Simulation summary

tetragonal Ti3Ca4O10 (I4/mmm) by SCAN (remark: doubtful: it includes the strain energy of another functional's geometry) => E_f -3.46 eV atom⁻¹; vs experiment: Ti3Ca4O10 (orthorhombic, Pbca): formation enthalpy -5671.8 kJ/mol (298 K)